Al2 Au2 Ni1 Pd1 Ti2 [No. 115] / r2SCAN / mean atoms-in-molecules (AIM) basin volume for Ti: 9.8 Å3 / mean atoms-in-molecules (AIM) basin volume for Ni: 16.4 Å3 / mean atoms-in-molecules (AIM) basin volume for Pd: 20.3 Å3 / mean atoms-in-molecules (AIM) basin volume for Au: 24.3 Å3 / mean atoms-in-molecules (AIM) basin volume for Al: 8.1 Å3
Sr2Co2CP2 [C2/m] / r2SCAN / mean atoms-in-molecules (AIM) basin volume for Sr: 17.8 Å3 / mean atoms-in-molecules (AIM) basin volume for Co: 12.5 Å3 / mean atoms-in-molecules (AIM) basin volume for C: 13.9 Å3 / mean atoms-in-molecules (AIM) basin volume for P: 23.8 Å3